First-principles data

With r2SCAN meta-GGA, we obtain for ZrGe (zirconium monogermanide) in No. 225 a formation enthalpy of -0.85 eV per atom.